crystal	space group	theory	result
rhombohedral ZnLi₃Si₂	R3m, rhombohedral	r²SCAN	ΔH_f -0.13 eV atom⁻¹
AlB2-type YB2	P6/mmm	r²SCAN	electrical resistivity due to phonon scattering at 300 K in the direction of highest conductivity, calculated with r²SCAN 14.10 μΩ·cm; r2SCAN electrical resistivity anisotropy ratio (max/min) 1.11; phonon contribution to the resistivity at 77 K (Ziman formula, r2SCAN meta-GGA) 1.00 μΩ·cm; phonon-limited (1/ρ)(dρ/dT) at T = 300 K 0.48 % per K; Drude relaxation time at 300 K (r2SCAN) 12.4 fs; plasma energy ħω_p (r2SCAN) 5.21 eV
tetragonal BeLiP	P4/nmm, tetragonal	r²SCAN	ε_static (polaron model input) 14.6
monoclinic PbNaSbS₃	Cm, monoclinic	r2SCAN+rVV10	ΔH_f -0.74 eV atom⁻¹
La2CF	I41/amd	r²SCAN	magnetic moment per atom 0.00 μB/atom
triclinic Cs₂Te₄O₉	P1, triclinic	r²SCAN	volumetric mass density 5.03 g cm⁻³; decomposition energy (negative if stable) 52 meV atom⁻¹; atomisation energy per atom 3.68 eV atom⁻¹
orthorhombic Pt₃PdS₄	Cmmm, orthorhombic	r2SCAN+rVV10	effective hole mass m_h* along the direction of largest mass 2.63 mₑ; energy separation between the highest and second-highest valence bands at the VBM k-point 0.05 eV; smallest vertical gap to the next band up among states near the conduction band edge 1.21 eV; smallest energy separation to the next band among states near the valence band maximum 0.01 eV; max(⟨m_e*⟩, ⟨m_h*⟩) 0.91 mₑ
orthorhombic Y₃Ge₄	Cmcm, orthorhombic	r2SCAN, from the Fermi surface	average unscreened plasma frequency 3.04 eV
orthorhombic ordered Sn₀.₂Si₀.₈	Pnma, orthorhombic	HSE06+D3	atomic volume 21.9 Å³/atom
rhombohedral ZnRh₃Ac₂	R3̄m, rhombohedral	anisotropic Eliashberg theory in PBEsol	anisotropic Eliashberg T_c 0.4 K
trigonal ScLiS₂	P3m1, trigonal	r²SCAN	static ε_r 13.3
orthorhombic VMgLiO₄	Cmcm, orthorhombic	r²SCAN	magnetic moment per atom 0.00 μB/atom